Calculated properties

Calculations on a neutral P antisite on the S site in Zr4P3S (#166) (32-atom supercell) with r2SCAN+SOC yield an average DOS within approximately ±0.4 eV of the Fermi level of 0.426 states/eV per atom. Calculations on a (010)-oriented surface of TaMo (#12) (film 9.0 angstroms in thickness) with r²SCAN yield a work function of 4.6 eV. Calculations on a two-dimensional (2D) nanosheet of HfZr3Se8 (#166) (2 monolayers) with rVV10 yield an electron effective mass of 0.35 m_0. Calculations on a (100)-oriented surface of Cd5SeTe4 (#44) (film 9.1 angstroms in thickness) with PBEsol yield an electron affinity χ of 4.0 eV. Calculations on a neutral Ga vacancy (site 1 of 2) in BaSrGa2Al2 (P4mm) (24-atom cell, from the pure elements) with HSE06 (remark: doubtful: it includes the strain energy of another functional's geometry) yield an energy of formation of 2.1 eV. With LDA, we obtain for PdRhRu12 (P2/m) an average DOS within approximately ±0.4 eV of the Fermi level of 1.097 states/eV per atom. With r²SCAN, we obtain for a (110)-oriented surface of Fe4GaAl5 (#123) (film 4.1 angstroms in thickness) a net magnetic moment μ of 0.9 μ_B/atom. Calculations on LaY2InO (P4/mmm) with r2SCAN+rVV10 yield an average DOS within approximately ±0.4 eV of the Fermi level of 0.646 states/eV per atom. Calculations on MgCdPt4Ga2 (#65) with PBEsol yield a volume per atom of 15 A^3/atom. With r²SCAN, we obtain for InAl2 (#164) an average DOS within approximately ±0.2 eV of the Fermi level of 0.406 states/eV per atom and a ⟨v_F⟩ of 13.59 10⁵ m/s. With r²SCAN, we obtain for a neutral missing Si atom in CaPd2GeSi (#129) (40-atom supercell) an average outward displacement of the defect's nearest neighbors of 0.161 Å and a largest displacement magnitude among host-lattice atoms of 0.579 Å. With optB88-vdW, we obtain for a slab cut parallel to the (100) plane of VRhAs (thickness ~12 Å, Bi replacing the outermost As atoms) (remark: doubtful) a net magnetic moment μ of 0.1 μ_B/atom. With rVV10, we obtain for B substituting for C (site 2 of 2) in β-Nb2C (P-31m) (1 in 9) an average DOS within approximately ±0.4 eV of the Fermi level of 0.543 states/eV per atom. Calculations on SrPb2Te3 (#164) with MACE-MPA-0 (machine-learned potential) yield a shear modulus (VRH average) of 20.82 GPa, a VRH-averaged elastic modulus E of 52.64 GPa, a c11 of 63.90 GPa, a c12 of 20.25 GPa, a c13 of 27.91 GPa and a c33 of 54.81 GPa. Calculations on a neutral P-on-Na antisite in Na2TlPS4 (I-42m) (32-atom cell) with PBE0 yield a computed width of the largest electronic gap close to E_F of 3.048 eV and a computed energy separation between the highest filled and lowest empty states of 3.048 eV. With TPSS, we obtain for Ca2ScAgTe4 (P2/m) a volume per atom of 30 A^3/atom. Calculations on Pd6Ge2As (#189) with PBEsol yield a computed electronic band gap of 0.0 eV. Calculations on a slab cut parallel to the (110) plane of Ta2NbRu2Cu (thickness ~8 Å, Ir replacing the outermost Ru atoms) with r²SCAN yield an average DOS within approximately ±0.2 eV of the Fermi level of 0.692 states/eV per atom. Calculations on a neutral vanadium antisite on the Au site in Nb2VAu2 (#139) (25-atom supercell, referenced to the pure elements) with r²SCAN yield an energy of formation of 1.2 eV. Calculations on LaCo2Pt3 (#65) with r²SCAN yield a lattice parameter a of 5.016 Å, a lattice constant b of 9.735 Å, a cell length c of 4.274 Å, a density ρ of 13.40 g/cc, an average nearest-neighbour interatomic distance of 2.659 Å and a Co–neighbour distance averaged over the 8 closest atoms of 2.592 Å. Calculations on SrInAlS4 (#125) with r²SCAN yield a bulk modulus of 37 GPa. Calculations on a neutral C interstitial defect in Ir7Zn (#225) (Ir-rich case, periodic cell with 32 atoms) with PET-OMAD-S (machine-learned potential) yield an energy of formation of 1.5 eV. With r²SCAN, we obtain for a neutral missing Sb atom (next to 2 Ga and 2 In) in In2GaAlSb4 (#115) (32-atom supercell, referenced to the pure elements) (remark: doubtful) an energy of formation of 2.5 eV. With AM05, we obtain for As substituting for In in Pd3In (Pm-3m) (1 in 8) (remark: doubtful: it includes the strain energy of another functional's geometry) a substitution energy E_sub of 0.7 eV. With PBEsol, we obtain for a neutral missing Hg atom in EuHg (#221) (32-atom supercell) an average outward displacement of the defect's nearest neighbors of 0.003 Å and a largest displacement magnitude among host-lattice atoms of 0.004 Å. Calculations on a (001)-oriented surface of OsGa2 (#70) (film 8.7 angstroms in thickness) with TASK yield a work function of 4.2 eV. Calculations on Zr4TeSe3 (#25) with mBEEF yield an average DOS within approximately ±0.4 eV of the Fermi level of 0.397 states/eV per atom. Calculations on MgLa2Al (#123) with LDA yield an average DOS within approximately ±0.4 eV of the Fermi level of 0.842 states/eV per atom. With r2SCAN-L, we obtain for Ca3Nb3Ir6AlZn2 (F222) (remark: doubtful: it includes the strain energy of another functional's geometry) an energy of mixing ΔE_mix (reference states: CaNbIr2Al and CaNbIr2Zn, both in space group I-4m2) of -6.280 meV atom⁻¹. With LDA, we obtain for Ga substituting for Mo in A15 Mo3Si (Pm-3n) (1 in 24) an average DOS within approximately ±0.4 eV of the Fermi level of 0.504 states/eV per atom. Calculations on IrNi2CuAl4 (#25) with PBEsol yield a bulk modulus of 179 GPa. Calculations on ThOI2 (#160) with rVV10 yield a computed width of the largest electronic gap close to E_F of 1.452 eV and a computed energy separation between the highest filled and lowest empty states of 1.452 eV.